transition-state theory on r²SCAN+rVV10 gives (cyclopentadienyl)tris(dimethylamido)hafnium adsorbed on a full inhibitor layer of (dimethylamino)dimethyl(octyl)silane (bound by SiMe2(nOct)(NMe2) → SiC11H26N* + CH3*; 1.3 per nm²) on bare W(110) (1.48 nm² cell) (remark: not checked against measurements; with estimated vibrations) a Arrhenius activation energy of molecular desorption (250 °C) of 0.84 eV, a log10 of the prefactor of molecular desorption in s⁻¹ (250 °C) of 19.1, a log10 of the rate constant of molecular desorption in s⁻¹ (150 °C) of 9.1, a log10 of the rate constant of molecular desorption in s⁻¹ (250 °C) of 11.0 and a log10 of the rate constant of molecular desorption in s⁻¹ (350 °C) of 12.3.
transition-state theory on rev-vdW-DF2//r²SCAN+rVV10 predicts that MoCl5 adsorbed on θ-TaN(0001), with a full layer of NH in the places of the next N (0.89 nm² cell) (remark: not checked against measurements; crowded by its periodic images; includes a change of the surface's moments; its electronic state is in doubt; the adsorbed molecule is an ion) has a Arrhenius activation energy of molecular desorption (250 °C) of 1.37 eV, a log10 of the rate constant of molecular desorption in s⁻¹ (150 °C) of 0.5, a log10 of the rate constant of molecular desorption in s⁻¹ (250 °C) of 3.7, a log10 of the rate constant of molecular desorption in s⁻¹ (350 °C) of 5.8 and a log10 of the rate constant of molecular desorption in s⁻¹ (450 °C) of 7.3.
transition-state theory on r²SCAN+rVV10 gives triisobutylaluminium adsorbed on a full inhibitor layer of aniline (bound by aniline → C6H6N* + ½ H2; 1.9 per nm²) on bare Ru(0001) surface (lateral cell area: 1.57 nm²) (remark: not checked against measurements; with estimated vibrations) a Arrhenius activation energy of molecular desorption (250 °C) of 2.10 eV, a log10 of the prefactor of molecular desorption in s⁻¹ (250 °C) of 19.5, a log10 of the rate constant of molecular desorption in s⁻¹ (150 °C) of -5.6, a log10 of the rate constant of molecular desorption in s⁻¹ (250 °C) of -0.8 and a log10 of the rate constant of molecular desorption in s⁻¹ (350 °C) of 2.5.
transition-state theory on optB88-vdW//r²SCAN+rVV10 gives bis(ethylcyclopentadienyl)ruthenium adsorbed on a full inhibitor layer of (dimethylamino)trimethylsilane (bound by SiMe3(NMe2) + H* → SiC3H9* + C2H7N; 2.3 per nm²), less one molecule per cell, on rutile SnO2(110), hydroxylated (terminal OH: 4.7 nm⁻², bridging OH: 4.7 nm⁻²) (lateral cell area: 1.29 nm²) (remark: not checked against measurements; sensitive to the slab's thickness; with estimated vibrations) a Arrhenius activation energy of molecular desorption (250 °C) of 1.20 eV, a log10 of the rate constant of molecular desorption in s⁻¹ (150 °C) of 3.9, a log10 of the rate constant of molecular desorption in s⁻¹ (250 °C) of 6.7 and a log10 of the rate constant of molecular desorption in s⁻¹ (350 °C) of 8.5.
transition-state theory on optB88-vdW//r²SCAN+rVV10 gives tricarbonyl(trimethylenemethane)ruthenium adsorbed on a full inhibitor layer of benzoic acid (bound by PhCOOH + OH* → C7H5O2* + H2O; 3.4 per nm²) on amorphous SiO2 with 4.1 OH per nm² (1.45 nm² cell) (remark: not checked against measurements; one patch of a glass that a learned potential made; the slab has a lower form; with estimated vibrations) a Arrhenius activation energy of molecular desorption (250 °C) of 0.68 eV, a log10 of the rate constant of molecular desorption in s⁻¹ (150 °C) of 9.5, a log10 of the rate constant of molecular desorption in s⁻¹ (250 °C) of 11.0 and a log10 of the rate constant of molecular desorption in s⁻¹ (350 °C) of 12.1.
transition-state theory on rev-vdW-DF2//r²SCAN+rVV10 predicts that tricarbonyl(trimethylenemethane)ruthenium adsorbed on monoclinic HfO2(-111) hydroxylated to 2.3 OH/nm² at terminal sites and 2.3 OH/nm² at bridging sites (lateral cell area: 1.31 nm²) (remark: not checked against measurements) has a Arrhenius activation energy of molecular desorption (250 °C) of 0.56 eV, a log10 of the rate constant of molecular desorption in s⁻¹ (150 °C) of 11.2 and a log10 of the rate constant of molecular desorption in s⁻¹ (250 °C) of 12.5.
transition-state theory on optB88-vdW//r²SCAN+rVV10 gives MoCl5 adsorbed on a full inhibitor layer of phenylphosphonic acid (bound by PhPO3H2 → PC6H6O3* + ½ H2; 4.5 per nm²) on pristine TiN(100) (lateral cell area: 1.78 nm²) (remark: not checked against measurements; each molecule is taken to wait as the bound ion; the adsorbed precursor is ionized, so this holds only at about one per cell; with estimated vibrations) a Arrhenius activation energy of molecular desorption (400 °C) of 1.60 eV, a log10 of the rate constant of molecular desorption in s⁻¹ (250 °C) of 1.4, a log10 of the rate constant of molecular desorption in s⁻¹ (400 °C) of 4.9 and a log10 of the rate constant of molecular desorption in s⁻¹ (550 °C) of 7.0.
transition-state theory on rev-vdW-DF2//r²SCAN+rVV10 gives bis(2,4-dimethylpentadienyl)ruthenium adsorbed on amorphous Al2O3 with 7.2 OH/nm² (lateral cell area: 2.22 nm²) (remark: not checked against measurements; one patch of a glass that a learned potential made; the slab has a lower form) a Arrhenius activation energy of molecular desorption (250 °C) of 0.88 eV, a log10 of the rate constant of molecular desorption in s⁻¹ (150 °C) of 7.3, a log10 of the rate constant of molecular desorption in s⁻¹ (250 °C) of 9.3, a log10 of the rate constant of molecular desorption in s⁻¹ (350 °C) of 10.7 and a log10 of the rate constant of molecular desorption in s⁻¹ (450 °C) of 11.6.
transition-state theory on optB88-vdW//r²SCAN+rVV10 predicts that H2 adsorbed on amorphous Si3N4 with 4.3 NH2 and 4.3 NH per nm², carrying the product of N-H* + Ru(acac)3 → N-Ru(acac)2* + Hacac (lateral cell area: 2.33 nm²) (remark: not checked against measurements; one patch of a glass that a learned potential made; the slab has a lower form) has a Arrhenius activation energy of molecular desorption (250 °C) of 0.02 eV, a log10 of the rate constant of molecular desorption in s⁻¹ (150 °C) of 12.5, a log10 of the rate constant of molecular desorption in s⁻¹ (250 °C) of 12.6, a log10 of the rate constant of molecular desorption in s⁻¹ (350 °C) of 12.6 and a log10 of the rate constant of molecular desorption in s⁻¹ (450 °C) of 12.6.
transition-state theory on r²SCAN+rVV10 gives H2 adsorbed on Cu2O(100) with 5.6 bridging OH per nm² (a model of copper's native oxide), carrying the product of O-H* + MoOCl4 → O-MoOCl3* + HCl (1.43 nm² cell) (remark: not checked against measurements; the precursor's own reaction is doubtful) a Arrhenius activation energy of molecular desorption (250 °C) of 0.02 eV, a log10 of the prefactor of molecular desorption in s⁻¹ (250 °C) of 12.3, a log10 of the rate constant of molecular desorption in s⁻¹ (150 °C) of 12.1, a log10 of the rate constant of molecular desorption in s⁻¹ (250 °C) of 12.2, a log10 of the rate constant of molecular desorption in s⁻¹ (350 °C) of 12.2 and a log10 of the rate constant of molecular desorption in s⁻¹ (450 °C) of 12.2.
transition-state theory on r²SCAN+rVV10 predicts that tricarbonyl(trimethylenemethane)ruthenium adsorbed on a full inhibitor layer of pyridine (bound by pyridine → pyridine*; 1.9 per nm²), less one molecule per cell, on disordered RuO2 layer on Ru(0001), with 3.8 OH per nm² (a model of ruthenium's native oxide) (1.57 nm² cell) (remark: not checked against measurements; one patch of a glass that a learned potential made; with estimated vibrations) has a Arrhenius activation energy of molecular desorption (250 °C) of 1.28 eV, a log10 of the prefactor of molecular desorption in s⁻¹ (250 °C) of 18.2, a log10 of the rate constant of molecular desorption in s⁻¹ (150 °C) of 2.9, a log10 of the rate constant of molecular desorption in s⁻¹ (250 °C) of 5.9 and a log10 of the rate constant of molecular desorption in s⁻¹ (350 °C) of 7.8.
transition-state theory on r²SCAN+rVV10 gives tricarbonyl(cycloheptatriene)molybdenum adsorbed on bare Co(0001) surface (lateral cell area: 0.84 nm²) a Arrhenius activation energy of molecular desorption (250 °C) of 2.87 eV, a log10 of the prefactor of molecular desorption in s⁻¹ (250 °C) of 20.7, a log10 of the rate constant of molecular desorption in s⁻¹ (150 °C) of -13.6, a log10 of the rate constant of molecular desorption in s⁻¹ (250 °C) of -7.0, a log10 of the rate constant of molecular desorption in s⁻¹ (350 °C) of -2.6 and a log10 of the rate constant of molecular desorption in s⁻¹ (450 °C) of 0.6.
transition-state theory on r²SCAN+rVV10 gives bis(cyclopentadienyl)ruthenium adsorbed on bare W-terminated (0001) WC (lateral cell area: 0.88 nm²) (remark: not checked against measurements; a lower, reacted state exists; the adsorbed molecule has a nearly broken bond) a Arrhenius activation energy of molecular desorption (250 °C) of 2.46 eV, a log10 of the prefactor of molecular desorption in s⁻¹ (250 °C) of 18.6, a log10 of the rate constant of molecular desorption in s⁻¹ (150 °C) of -10.7, a log10 of the rate constant of molecular desorption in s⁻¹ (250 °C) of -5.1, a log10 of the rate constant of molecular desorption in s⁻¹ (350 °C) of -1.3 and a log10 of the rate constant of molecular desorption in s⁻¹ (450 °C) of 1.4.
transition-state theory on rev-vdW-DF2//r²SCAN+rVV10 gives tricarbonyl(1,3-cyclohexadiene)ruthenium adsorbed on a full inhibitor layer of 3-hexyne (bound by hexyne → C6H9* + ½ H2; 2.7 per nm²), less one molecule per cell, on bare Cu(111) (1.48 nm² cell) (remark: not checked against measurements; the inhibitors move aside, over an unknown barrier; with estimated vibrations) a Arrhenius activation energy of molecular desorption (250 °C) of 0.59 eV, a log10 of the rate constant of molecular desorption in s⁻¹ (150 °C) of 11.0 and a log10 of the rate constant of molecular desorption in s⁻¹ (250 °C) of 12.4.
transition-state theory on r²SCAN+rVV10 predicts that MoOCl4 adsorbed on (OH + H)/Si(100)-(2×1) (1 OH and 1 H per dimer, all OH on the same side of the row) (lateral cell area: 1.18 nm²) (remark: not checked against measurements; an electron probably moves on adsorption) has a Arrhenius activation energy of molecular desorption (250 °C) of 1.20 eV, a log10 of the prefactor of molecular desorption in s⁻¹ (250 °C) of 17.0, a log10 of the rate constant of molecular desorption in s⁻¹ (150 °C) of 2.7, a log10 of the rate constant of molecular desorption in s⁻¹ (250 °C) of 5.4, a log10 of the rate constant of molecular desorption in s⁻¹ (350 °C) of 7.3 and a log10 of the rate constant of molecular desorption in s⁻¹ (450 °C) of 8.6.